Al3Ga3N5P [Cm, No. 8], substitutional carbon impurity at the nitrogen site (site 1 of 5), 1 out of 15; r²SCAN; substitution energy E_sub: 1.95 eV
AuCuPd4Pt2 [I4/mmm, No. 139]; EAM (force field); elastic Debye temperature θD: 264.1 K
B1 silver monobromide, neutral interstitial copper, 32 atoms/cell; r²SCAN; largest host-atom relaxation distance: 0.210 Å
Cl5CsKNi [Imm2, No. 44]; PBEsol+SOC; maximum site-projected spin moment: 0.652 μ_B; maximum on-site orbital magnetic moment (absolute value): 0.018 μ_B
orthorhombic yttrium indate, (001) facet, t_film = 10.9 Å; HISS; VBM depth below vacuum: 6.96 eV
Co3NRh [Pm-3m, No. 221], substitutional carbon impurity at the nitrogen site, 1 out of 8; GGA-PBEsol; substitution energy E_sub: 0.91 eV
Fe8MnPt3 [Cmmm, No. 65], neutral iron-on-platinum antisite defect (next to 10 Fe and 2 Mn), 24 atoms/cell; HSE (remark: not the ground state); N(E) within ~0.4 eV of EF: 0.349 states/eV per atom; electron spin polarization in an energy window around EF: -54.42 %; net spin magnetic moment per cell: 61.93 μ_B; maximum site-projected spin moment: 3.925 μ_B
Ti2Cu3Al3 [Pmmm], neutral Cu-on-Ti antisite, 32-atom cell; r²SCAN-L; N(E) within ~0.4 eV of EF: 0.666 states/eV per atom